DFT results

DFT (PBE) gives an atomically thin sheet of vanadium diselenide (+1% biaxial strain in its plane) (remark: not the ground state) a density of states N(E) averaged over approximately E_F ± 0.2 eV of 0.483 states/eV per atom, a spin polarisation near the Fermi level of -8.10 %, a largest single-site spin moment (m_max) of 0.759 μB, an energy difference ΔE with respect to the unstrained lattice of 1.355 meV/atom and an avg. in-plane σ_2D (tension > 0) of 0.718 N/m.

DFT (PBEsol) gives RhCo in R-3m (+2% uniaxial strain along [11-20]) a density of states N(E) averaged over approximately E_F ± 0.2 eV of 1.520 states/eV per atom, a mean magnitude of the group velocity on the Fermi surface of 3.406 10⁵ m/s, a spin polarisation near the Fermi level of -30.58 % and a largest single-site spin moment (m_max) of 1.887 μB.

r2SCAN+rVV10 predicts that WNbCN in Pm has a density of states N(E) averaged over approximately E_F ± 0.2 eV of 0.474 states/eV per atom.

optB88-vdW predicts that Sn4Si3C in P3m1 has a density of states N(E) averaged over approximately E_F ± 0.2 eV of 0.273 states/eV per atom.

TPSS predicts that MoIr in P-3m1 has a density of states N(E) averaged over approximately E_F ± 0.2 eV of 0.932 states/eV per atom.

DFT (r2SCAN) gives NbSnSe2Te2 in P2/m (-4.5% biaxial strain in the (001) plane, other dimensions held) a density of states N(E) averaged over approximately E_F ± 0.2 eV of 0.366 states/eV per atom.

r2SCAN+D3(BJ) predicts that zinc metagermanate in R3m (on the lattice of ZnSiO3) has a density of states N(E) averaged over approximately E_F ± 0.2 eV of 0.116 states/eV per atom.

DFT (LDA) predicts that CuGeO2 in Cmc2_1 has a density of states N(E) averaged over approximately E_F ± 0.2 eV of 0.308 states/eV per atom.

DFT (LDA) predicts that FePTe3 in R-3 has a density of states N(E) averaged over approximately E_F ± 0.2 eV of 0.671 states/eV per atom.

r2SCAN+rVV10 gives WReSTe3 in P3m1 a density of states N(E) averaged over approximately E_F ± 0.2 eV of 0.500 states/eV per atom.

DFT (LDA) predicts that Hf2CN in P4/mmm has a density of states N(E) averaged over approximately E_F ± 0.2 eV of 0.217 states/eV per atom and a mean magnitude of the group velocity on the Fermi surface of 9.078 10⁵ m/s.

r2SCAN+rVV10 predicts that Cu3Au3Sn2 in R-3m has a density of states N(E) averaged over approximately E_F ± 0.2 eV of 0.243 states/eV per atom.

DFT (r2SCAN) gives PtNi3GeSi3 in Pm a density of states N(E) averaged over approximately E_F ± 0.2 eV of 0.281 states/eV per atom.

DFT (PBEsol) gives BiSb in F-43m a density of states N(E) averaged over approximately E_F ± 0.2 eV of 0.499 states/eV per atom.

DFT (LDA) gives GaVCSi in P3m1 a density of states N(E) averaged over approximately E_F ± 0.2 eV of 0.654 states/eV per atom, a mean magnitude of the group velocity on the Fermi surface of 2.616 10⁵ m/s, a spin polarisation near the Fermi level of 32.72 % and a largest single-site spin moment (m_max) of 0.487 μB.

Experiment gives CaSn (Cmcm) a melting point of 1260 K. DFT (PBEsol) predicts that CaSn in Cmcm has a density of states N(E) averaged over approximately E_F ± 0.2 eV of 0.507 states/eV per atom and a melting point of 1177 K.